Mg + Ba system (two neutral atoms in free space), lowest-energy electronic state found by scalar-relativistic r²SCAN → highest occupied orbital energy (1.8 Å apart) -3.43 eV, highest occupied orbital energy (2 Å apart) -3.28 eV, highest occupied orbital energy (2.2 Å apart) -3.03 eV, highest occupied orbital energy (2.4 Å apart) -2.76 eV, highest occupied orbital energy (2.6 Å apart) -2.53 eV, highest occupied orbital energy (2.8 Å apart) -2.36 eV
Zn + Ge system (two neutral atoms in free space), lowest-energy electronic state found by scalar-relativistic r²SCAN → highest occupied orbital energy (0.25 Å apart) -7.72 eV, highest occupied orbital energy (0.3 Å apart) -7.04 eV, highest occupied orbital energy (0.35 Å apart) -4.40 eV, highest occupied orbital energy (0.4 Å apart) -4.13 eV, highest occupied orbital energy (0.45 Å apart) -3.80 eV, highest occupied orbital energy (0.5 Å apart) -2.93 eV
Sr + Ag system (two neutral atoms in free space), lowest-energy electronic state found by scalar-relativistic r²SCAN → highest occupied orbital energy (1.3 Å apart) -2.69 eV, highest occupied orbital energy (1.4 Å apart) -2.63 eV, highest occupied orbital energy (1.5 Å apart) -2.56 eV, highest occupied orbital energy (1.6 Å apart) -2.92 eV, highest occupied orbital energy (1.8 Å apart) -2.97 eV, highest occupied orbital energy (2 Å apart) -3.02 eV
Y + Au system (two neutral atoms in free space), lowest-energy electronic state found by scalar-relativistic r²SCAN → highest occupied orbital energy (1.4 Å apart) -3.31 eV, highest occupied orbital energy (1.5 Å apart) -3.63 eV, highest occupied orbital energy (1.6 Å apart) -3.42 eV, highest occupied orbital energy (1.8 Å apart) -3.36 eV, highest occupied orbital energy (2 Å apart) -3.49 eV, highest occupied orbital energy (2.2 Å apart) -3.63 eV
P + Mo system (two neutral atoms in free space), lowest-energy electronic state found by scalar-relativistic r²SCAN → highest occupied orbital energy (0.5 Å apart) -3.63 eV, highest occupied orbital energy (0.6 Å apart) -3.72 eV, highest occupied orbital energy (0.7 Å apart) -3.28 eV, highest occupied orbital energy (0.8 Å apart) -3.31 eV, highest occupied orbital energy (0.9 Å apart) -3.50 eV, highest occupied orbital energy (1 Å apart) -3.75 eV
an isolated pair of neutral Tc and Au atoms, lowest electronic state found by scalar-relativistic r²SCAN → highest occupied orbital energy (0.4 Å apart) -3.77 eV, highest occupied orbital energy (0.45 Å apart) -3.40 eV, highest occupied orbital energy (0.5 Å apart) -3.66 eV, highest occupied orbital energy (0.6 Å apart) -3.62 eV, highest occupied orbital energy (0.7 Å apart) -3.59 eV, highest occupied orbital energy (0.8 Å apart) -4.49 eV
an isolated pair of neutral Ti and Cu atoms, lowest electronic state found by scalar-relativistic r²SCAN → highest occupied orbital energy (0.5 Å apart) -3.94 eV, highest occupied orbital energy (0.6 Å apart) -2.65 eV, highest occupied orbital energy (0.7 Å apart) -3.99 eV, highest occupied orbital energy (0.8 Å apart) -4.01 eV, highest occupied orbital energy (0.9 Å apart) -4.03 eV, highest occupied orbital energy (1 Å apart) -3.98 eV
K + Ir system (two neutral atoms in free space), lowest-energy electronic state found by scalar-relativistic r²SCAN → highest occupied orbital energy (0.7 Å apart) -3.70 eV, highest occupied orbital energy (0.8 Å apart) -4.90 eV, highest occupied orbital energy (0.9 Å apart) -6.37 eV, highest occupied orbital energy (1 Å apart) -6.27 eV, highest occupied orbital energy (1.1 Å apart) -5.86 eV, highest occupied orbital energy (1.2 Å apart) -5.60 eV